Calculated properties

formula  system  method  remark  closest Ru···H contact, Ru of the molecule to H of an inhibitor [Å]  height of the precursor Ru atom above the topmost heavy atom of the undisturbed layer [Å]  net charge of the adsorbed molecule by Bader charge analysis [e]
bare TiN(100) surface  (2,4-dimethylpentadienyl)(ethylcyclopentadienyl)ruthenium adsorbed on a full inhibitor layer of bis(dimethylamino)dimethylsilane (bound by SiMe2(NMe2)2 → SiC4H12N* + C2H6N*; 1.1 per nm²), 1.78 nm² cell  r2SCAN+rVV10  its electronic state is in doubt  3.16  2.6  -0.01
clean Cu(111) surface  RuO4 adsorbed on a full inhibitor layer of aniline (bound by aniline → C6H6N* + ½ H2; 5.4 per nm²), less one molecule per cell,, 1.48 nm² cell  r2SCAN+rVV10  it binds more strongly between the inhibitors; the adsorbed precursor is ionized, so this holds only at about one per cell  2.98  1.4  -0.43
a-Al2O3 with a surface OH coverage of 7.2 per nm²  bis(ethylcyclopentadienyl)ruthenium adsorbed on a full inhibitor layer of aniline (bound by aniline + OH* → C6H6N* + H2O; 4.5 per nm²), less one molecule per cell,, 1.11 nm² cell  r2SCAN+rVV10  crowded by its periodic images; one patch of a glass that a learned potential made; the slab has a lower form  3.11  2.9  0.00